| crystal | space group | system | method | cell volume per atom [Å^3/atom] |
|---|---|---|---|---|
| BClBrI | P21/m | +0.5% biaxial strain in the (010) plane | PET-MAD-S 1.6+D3(BJ) (machine-learned potential) | 32.0 |